* Cu2CdSnSeTe3 (Cm, #8), uniaxial strain ∥ [100]: -2%: DFT-LDA average DOS within approximately ±0.2 eV of the Fermi level 0.070 states/eV per atom
* MgTi3Ni4 (R-3m, #166): vdW-DF-C09 average DOS within approximately ±0.2 eV of the Fermi level 0.948 states/eV per atom
* B2 CoFe (Pm-3m): AM05 average DOS within approximately ±0.2 eV of the Fermi level 0.824 states/eV per atom, Fermi velocity averaged over the Fermi surface 3.572 10⁵ m/s, spin polarisation near the Fermi level -61.92 %, highest spin moment of any atom 2.726 μB [lab value: ordered moment 2.9 μB (for Fe)]
* YScSe (P4/nmm), +1.6% biaxial strain in the (001) plane: OFR2 average DOS within approximately ±0.2 eV of the Fermi level 0.838 states/eV per atom
* LuSnO (P4/nmm, #129): HSE12s average DOS within approximately ±0.2 eV of the Fermi level 0.158 states/eV per atom
* IrCo5Ni4 (P3m1), at 5 GPa: DFT (PBEsol) average DOS within approximately ±0.2 eV of the Fermi level 1.150 states/eV per atom, spin polarisation near the Fermi level -48.25 %, highest spin moment of any atom 1.667 μB
* TaPt2Pd (Pmmn, #59), +1.6% biaxial (001) strain at constant perpendicular cell length: vdW-DF-C09 average DOS within approximately ±0.2 eV of the Fermi level 0.457 states/eV per atom
* HfTiMoPd (P4mm), +3.6% biaxial strain in the (001) plane: HSE06 hybrid DFT average DOS within approximately ±0.2 eV of the Fermi level 0.524 states/eV per atom, Fermi velocity averaged over the Fermi surface 5.418 10⁵ m/s
* La3BiSe2 (P-3m1, #164): DFT (PBEsol) average DOS within approximately ±0.2 eV of the Fermi level 0.483 states/eV per atom
* Ir5Ni (Cmmm, #65): DFT-LDA average DOS within approximately ±0.2 eV of the Fermi level 1.261 states/eV per atom
* CuHf (Pm-3m): r2SCAN meta-GGA average DOS within approximately ±0.2 eV of the Fermi level 1.531 states/eV per atom, Fermi velocity averaged over the Fermi surface 2.509 10⁵ m/s
* SnGe (C2/m), -2.4% biaxial strain in the (010) plane: revTPSS average DOS within approximately ±0.2 eV of the Fermi level 0.402 states/eV per atom, E(ε) − E(0) 13.22 meV per atom, average in-plane normal stress (+ tensile, − compressive) -4.451 GPa
* Fe4Co4N (I4/mmm), +1.2% shear strain between [110] and [001]: DFT (PBEsol) average DOS within approximately ±0.2 eV of the Fermi level 1.016 states/eV per atom, spin polarisation near the Fermi level -53.30 %, highest spin moment of any atom 2.426 μB, E(ε) − E(0) 0.459 meV per atom, tangential stress 1.191 GPa
* BaLa2Ir (R-3m, #166), (0001)-plane biaxial strain: -0.5%: HSE06 hybrid DFT average DOS within approximately ±0.2 eV of the Fermi level 0.774 states/eV per atom, E(ε) − E(0) 0.451 meV per atom, average in-plane normal stress (+ tensile, − compressive) -0.321 GPa
* Mn4NiC2As (P-6m2, #187), +1.6% biaxial (11-20) strain at constant perpendicular cell length: HISS average DOS within approximately ±0.2 eV of the Fermi level 0.372 states/eV per atom, spin polarisation near the Fermi level -26.53 %, highest spin moment of any atom 3.206 μB
* MgSc2Sn2 (P4/mbm, #127): r2SCAN meta-GGA average DOS within approximately ±0.2 eV of the Fermi level 0.387 states/eV per atom
* TmMg3 (Pm-3m), on the lattice of TmIn3: rMS-RPBEl average DOS within approximately ±0.2 eV of the Fermi level 2.256 states/eV per atom, Fermi velocity averaged over the Fermi surface 1.868 10⁵ m/s, spin polarisation near the Fermi level -67.43 %, highest spin moment of any atom 1.367 μB
* 6R-TaS2: DFT-LDA average DOS within approximately ±0.2 eV of the Fermi level 0.576 states/eV per atom
* YFeIrSi2 (I-4m2, #119), (001)-plane biaxial strain: -2%: optB88-vdW average DOS within approximately ±0.2 eV of the Fermi level 0.504 states/eV per atom
* PbCd2SnTe4 (Pmmm, #47): LAK average DOS within approximately ±0.2 eV of the Fermi level 0.151 states/eV per atom
* ScTaBi (I4/mmm, #139): DFT (PBEsol) average DOS within approximately ±0.2 eV of the Fermi level 0.653 states/eV per atom
* ErTiSi (P4/nmm, #129), (110)-plane biaxial strain: +1.6%: DFT (PBEsol) (remark: doubtful: the cells may be in different spin or electronic states, so their differences needn't come from the stated change) average DOS within approximately ±0.2 eV of the Fermi level 2.592 states/eV per atom, spin polarisation near the Fermi level -64.68 %, E(ε) − E(0) -9.024 meV per atom
* Mn3AlB4 (Pmmm, #47): DFT-LDA average DOS within approximately ±0.2 eV of the Fermi level 0.481 states/eV per atom, spin polarisation near the Fermi level 15.54 %, highest spin moment of any atom 1.470 μB, magneto-crystalline anisotropy energy per atom (positive values indicate an easy axis) 0.018 meV per atom, K_MCA (> 0 for an easy axis) 0.350 MJ/m³, orbital moment m_orb of the most strongly magnetic element -0.002 μB
* PdNb2S6 (C2/m, #12), at 0.5 gigapascals: rVV10 average DOS within approximately ±0.2 eV of the Fermi level 0.173 states/eV per atom